Computed values

Q: What does DFT (r2SCAN) give for hexagonal Ti-Cd compound Ti2Cd in P63/mmc?
A: The density is 6.238 g/cm^3, the nearest-neighbor distance averaged over all atoms is 2.774 Å, the lattice constant a is 4.716 Å, the unit cell dimension c is 5.754 Å and the ⟨dNN⟩ (Cd site, 11-fold coordination) is 2.945 Å.

Q: What does DFT-PBEsol give for double perovskite Ba2NiOsO6?
A: The formation energy per atom is -1.9 eV/atom.

Q: What does DFT (r2SCAN) give for cubic Ta-Ru-Co-Ga compound TaRuCoGa in P-43m?
A: The magnetic moment is 0.3 Bohr magnetons per atom.

Q: What does HSE06+D3 give for triclinic C10H14O4Pt in P-1 (-2.4% biaxial strain in the (001) plane)?
A: The calculated lowest direct bandgap is 3.643 eV, the strain-induced change in total energy is 1.629 meV per atom and the direction-averaged in-plane stress σip (positive for tension) is -0.896 GPa.